At the optB88-vdW level, the scandium lead carbide Sc$_{3}$PbC [Pm$\bar{3}$m] (-1.5% equibiaxial strain in (001)) shows a calculated band gap of 0.00 eV.